| Formula | Space group | Method | Mean atomic volume [Å3/atom] |
|---|---|---|---|
| LaInN2 | Pmc21 | HSE | 18.4 |